KBeSb (#194) | LAK | m$_e$* 0.49 m0
KAsO$_2$ (#166) | DFT (r2SCAN) (remark: without LO-TO splitting) | highest phonon wavenumber at q = 0 (without LO–TO splitting) 446 cm-1